Computed values

formula, space group, method, remark, highest optical phonon frequency at Γ [cm^-1]
ZrCo2NiSi5, P3m1, MACE-MPA-0 (machine-learned potential), without LO-TO splitting, 366